Computed values

We ran ωB97M-V//ωB97X-D3(BJ) on gaseous CoCp(CO)(CNMe) (name: carbonyl(cyclopentadienyl)(methyl isocyanide)cobalt) and found that its Co 3d character of the vertically ionized orbital is 63 %, its C 2p character of the vertically ionized orbital is 24 %, its N 2p character of the vertically ionized orbital is 6 % and its root-mean-square orbital radius r_rms of the electron removed by vertical ionization is 1.6 Å.
We ran DFT-HSE06 on an interstitial Fe atom in cubic GaAs (charge +1, spin 3/2, about C3v symmetry, nucleus: Ga with 4 As at 2.45 to 2.47 Å, 4.75 Å from the atom with the most spin, mean of 3 alike) and found that its net unpaired spin inside the atomic Voronoi polyhedron is 0.006 electrons, its site-projected net spin of s character (PAW sphere) is 0.002 electrons and its p-orbital spin population in the atom's PAW sphere is 0.005 electrons.
We ran transition-state theory on RPBE//r2SCAN+rVV10 on the reaction O-ZrCl(OH)2* + H2O → O-Zr(OH)3* + HCl (co-reactant's ligand exchange; following O-H* + ZrCl4 → O-ZrCl3* + HCl and then O-ZrCl3* + H2O → O-ZrCl2(OH)* + HCl and then O-ZrCl2(OH)* + H2O → O-ZrCl(OH)2* + HCl; the grafted Zr is bonded to one O and one OH of the surface) on OH-terminated α-cristobalite SiO2(101) with 4.9 OH nm⁻² as single silanols (cell area 1.63 nm²) (remark: r2SCAN+rVV10 missed its lab check on barriers; the products lie above the transition state; the saddle may be that of another motion) and found that its log10 k for the surface reaction of the adsorbed reactant (k in s⁻¹, 300 °C) is 8.8 and its log10 k for the surface reaction of the adsorbed reactant (k in s⁻¹, 400 °C) is 9.4.
We ran r2SCAN-D4/SMD//B3LYP-D4 on the reaction of the F⁻ anion with Ge(OGeH3)2(OH)–OGeH3 (model compound for GeO2) that cleaves the Ge–O linkage in water (explicit solvation by 3 further H2O, 1 mol dm⁻³ etchant, by an associative mechanism) (remark: this method missed its lab check) and found that its Gibbs free energy of the product complex relative to the separated reactants at 25 °C is 11.3 kJ mol⁻¹.
When Pt incorporated on the Mg sublattice in MgO (Fm-3m) (overall spin moment 0 μB when the defect charge is +2, 1 μB when it is +1) is calculated with DD-r2SCAN, the E(2+/+) - E_VBM is 3.61 eV and the E_CBM - E(2+/+) is 5.02 eV.
We ran ωB97X-D3(BJ) on the gas-phase abstraction Rh(cod)Cp + F → Rh(cyclo[CH2CH2CHCHCH2CHCHCH])Cp + HF (cod: 1,5-cyclooctadiene) and found that its bond length r(C–H) (reactant 1, reacting bond) is 1.10 Å, its MBO of the reacting C–H bond in reactant 1 is 0.93, its Hirshfeld atomic charge on rhodium in reactant 1 is 0.35 e and its Hirshfeld (stockholder) charge on the carbon atom at the site of reaction in the first reactant is -0.08 e.
We ran DFT-r2SCAN on a Ga atom (with a share of the trapped electrons; neighbours O at 1.86, 1.87 and 1.96 Å; nearest metal Zn at 2.46 Å; 1.39 Å from the defect) at an O vacancy (charge 0; the missing O was bonded to 1 Ga and 3 Zn; nearest metals Ga at 1.4 Å, Zn at 1.7 Å, Zn at 1.8 Å, Zn at 2.5 Å and Zn at 3.5 Å) in amorphous multicomponent oxide with In, Ga and Zn cations in a mole ratio of 1:3:6 (remark: such values missed their lab check; a learned potential made the glass) and found that its quadrupole interaction constant C_Q of the ⁷¹Ga nucleus is -17.9 MHz and its electric field gradient asymmetry parameter is 0.69.
When an Al–Ta defect pair (Al(Sn)–Ta(Sn)) in rutile SnO2 (P4_2/mnm) (charge +1, spin 1/2, about Cs symmetry, nucleus: Al with 6 O at 1.91 to 2.11 Å, part of the defect, 2.03 Å from the atom with the most spin) is calculated with DFT-HSE06 (remark: the isotropic part lacks core polarization), the a_iso(²⁷Al) is -16.8 MHz and the axial part b of the aluminum-27 hyperfine interaction (A∥ = A_iso + 2b) is 0.97 MHz.
When the aqueous cleavage of the Ga-O bond of Ga(OH)2(H2O)-OSn(OH)3 (a cluster model of an oxide of In, Ga, Zn or Sn, such as IGZO or ITO) by H2O2 (keeping its O-O bond) (3 further explicit waters, etchant at 1 mol/L, a path on which the metal first binds the new group) is calculated with r2SCAN-D4/SMD//B3LYP-D4 (remark: this method missed its lab check; the change with temperature is unreliable; the metal has fewer neighbors than in many solids, so may react far more easily than its film; the metal may hold too few waters; ωB97M-V's barriers on metals are below measured ones; forms with a further bridge, which can be much lower, were left out), the lg(k/s⁻¹) per bond from Eyring theory at 80 °C and c(etchant) = 1 mol/L is 6.7.
We ran ωB97M-V/SMD//B3LYP-D4 on H3O⁺-mediated Ge–Si bond hydrolysis in Ge(SiH3)2(OH)–SiH3 (SiGe cluster model) in aqueous solution (3 extra explicit H2O, [etchant] = 1 M, direct route, no adduct) (remark: this method missed its lab check; the change with temperature is unreliable; probably too high, as the hydronium must stay beside the bond; ωB97M-V's barriers for Ge and SiGe are far above those from measured etch rates) and found that its Gibbs energy of activation at 80 °C taken as the largest increase from the reactants or any preceding minimum is 191.6 kJ mol⁻¹, its lg(k/s⁻¹) per bond from Eyring theory at 80 °C and c(etchant) = 1 mol/L is -15.5, its Gibbs energy of activation at 160 °C taken as the largest increase from the reactants or any preceding minimum is 206.8 kJ mol⁻¹ and its lg(k/s⁻¹) per bond from Eyring theory at 160 °C and c(etchant) = 1 mol/L is -12.0.
We ran r2SCAN+rVV10 on a gain peak (mostly the bend of CH bonded to two C and Ru; the 2nd highest in wavenumber of 3 such) in the infrared difference spectrum (after less before, reacting groups only, field normal to the surface, 20 cm-1 line width) of the step RuCp2 → C10H9Ru* + H* (RuCp2 dissociates at a C-H bond of a ring) on (2×2)-O/Ir(111), 0.25 ML in fcc hollow sites (1.0 nm² surface cell) (remark: not checked against measurements; the product may have lower forms) and found that its IR intensity gained per cell (single-line equivalent at equal height) is 1.5 km/mol.
We ran PBEsol on r2SCAN geometries on Zr migration by the vacancy mechanism in MoC (P-6m2) (on Mo's site, paired with a vacancy of Mo) (remark: not checked against measurements; activation energies built on it missed their lab check) and found that its migration barrier within the (001) plane is 3.18 eV, its upper bound on the 3D migration barrier is 3.18 eV and its peak energy of the highest impurity–vacancy exchange step, measured from the most strongly bound impurity–vacancy pair is 1.61 eV.
We ran PBEsol on r2SCAN geometries on Nb on Ru's site in amorphous Ru50Zr50 (mean over sites) (remark: the same calculation in r2SCAN missed its lab check; a learned potential made the glass; some hops differ from the host atom's; sites were chosen for an easy hop of the host's atom) and found that its vacancy-mechanism activation energy referenced to Ru self-diffusion, ΔEm − Eb with Eb positive for attraction is 0.47 eV.
When the third intermediate (INT3) in the aqueous cleavage of the Si-N bond of Si(NH2)2(OH)-NHSiH3, a silicon nitride cluster model, by the OH⁻ anion (4 further explicit waters, etchant at 1 mol/L, associative path; at this point: adduct) is calculated with ωB97M-V/SMD//B3LYP-D4, the bond order (Wiberg) of the Si–N linkage to the departing fragment is 0.40, the IAO charge on the central Si atom is 1.77 e and the charge of the departing N atom in the intrinsic atomic orbital basis is -0.96 e.
We ran HSE06 on r2SCAN+rVV10 geometries on polar orthorhombic (Pca21) HfO2 with Y on 6.25% of the cation sites and compensating vacancies on 1.56% of the O sites (clamped to the polar phase's (111) plane at +1% biaxial strain, in its own lowest orientation, one quasi-random Hf30Y2O63 cell) (remark: not checked against measurements) and found that its top of the occupied states relative to that of the polar orthorhombic Pca2_1 film, anion-aligned is 0.00 eV and its CBM relative to the polar Pca21 film's CBM, anion-aligned is 0.00 eV.
When the gas-phase silylation Ni(Me-amd)2 + SiH4 → Ni(Me-amd)(SiH3) + HMe-amd (HMe-amd: N,N'-dimethylacetamidine, Me-amd: N,N'-dimethylacetamidinate) is calculated with r2SCAN-D4//ωB97X-D3(BJ) (remark: not checked against measurements; the saddle lies below the separated products), the Δ‡H at 298 K (triplet PES, referenced to separated reactants) is 71.2 kJ mol⁻¹.
We ran r2SCAN+rVV10 on the reaction Si-N + HCl → Si-Cl + H-N of one molecule with one Si-N bond in non-crystalline Si4O5N2 (one site picked for a low product, d(Si–N) = 1.84 Å, CN(attacked Si) = 3 O + 1 N, CN(leaving N) = 3 Si, ∠Si–N–Si = 110° and 142° to this bond) (remark: this method missed its lab check on reaction energies; a learned potential made the glass) and found that its reaction energy relative to the gas-phase molecule and the pristine glass (negative = exothermic) is -1.66 eV.
When a Hf atom (bonded to 6 O at 1.98 to 2.30 Å; 3.4 Å from the defect's centre; at the interface) at an O vacancy with added 2 H (charge +4; 0.7 Å into the amorphous HfO2 from the interface) in a stack of a-HfO2 on a-In3GaZn2O8 is calculated with HSE06 ΔSCF (remark: atoms' shifts narrowly missed their lab check; one small model of the interface; includes a wider rearrangement of the stack; the passivant doesn't stay bonded at the defect; the frozen core made Hf's shifts 21% too large in test molecules), the EB − ⟨EB⟩ for Hf 4f (average taken inside the amorphous HfO2 without the defect) is 0.55 eV.
When Zn(C2H5)2* + WCl6* → Zn(C2H5)2Cl* + WCl5* on W(110) is calculated with harmonic transition-state theory on RPBE//rev-vdW-DF2 (remark: only an estimate, as no saddle converged), the base-10 logarithm of the per-site forward rate constant in s⁻¹ at 200 °C and unit coverages is 3.5, the base-10 logarithm of the per-site forward rate constant in s⁻¹ at 300 °C and unit coverages is 5.0 and the base-10 logarithm of the per-site forward rate constant in s⁻¹ at 400 °C and unit coverages is 6.1.
When a Zn–F defect pair (Zn(Ga)–F(i)) in wurtzite GaN (P6_3mc) (charge 0, atom: N with 1 F at 1.53 Å and 3 Ga at 1.94 to 2.00 Å, 1.5 Å from the defect) is calculated with PBEsol ΔSCF on r2SCAN geometries (remark: such values missed their lab check; less sure, as charge may have moved towards the hole), the N 1s XPS chemical shift relative to the defect-free host is 1.61 eV.
When interstitial O in a stack of amorphous HfO2 and amorphous SiO2 between TiN(001) electrodes with 1.7 more O per nm² (9.4 Å from the electrode's outer plane at interface 1 (with the amorphous HfO2) and 2.8 Å from the boundary between the oxides, in the amorphous HfO2, 8.6×10¹³ per cm²) is calculated with DFT-r2SCAN (remark: one site in one model; includes another atom's leaving its site), the Bader electron transfer from the defect to the electrode is -0.94, the Bader charge of the O atom is -1.36 e and the O–Hf bond length, the shortest bond of the O atom is 2.050 Å.
When a N–vacancy defect pair (N(O)–V(Al)) in θ-Al2O3 (C2/m) (charge -3, spin 1/2, on the Al site with 4 O at a mean 1.77 Å and the O site with 3 Al at a mean 1.83 Å, about Cs symmetry, nucleus: Al with 5 O at 1.87 to 2.06 Å and 1 N at 1.92 Å, 1.92 Å from the atom with the most spin, mean of 2 alike) is calculated with DD-PBE0 on HSE06 geometries, the ²⁷Al CQ is -7.03 MHz and the net unpaired spin inside the atomic Voronoi polyhedron is 0.001 electrons.
When Hf interstitial in a-WSi2 (optimized from starting points in the largest free-volume pockets, avg. over sites) is calculated with PBEsol on r2SCAN geometries (remark: the same calculation in r2SCAN missed its lab check; a learned potential made the glass; single hops understate the barrier to diffusion), the lowest barrier for a single hop is 1.73 eV and the transition-state solution energy for the easiest hop, relative to bulk hafnium is 0.41 eV.
We ran rev-vdW-DF2 on the elementary step AlH(CH3)I* → AlH(CH3)* + I* on the Al/Cu-terminated θ-CuAl2(101) surface (remark: this method puts whole depositions too far uphill) and found that its ΔEr (each adsorbed species calculated separately) is -0.09 eV.